First-principles data

Calculations on VFe₄B₈ (space group Immm, #71) with r2SCAN yield a mean atomic volume of 7.8 Å³ per atom.
Calculations on CON₂S₂ (space group P2₁/m, #11) with r²SCAN+D4 yield a mean atomic volume of 16.0 Å³ per atom.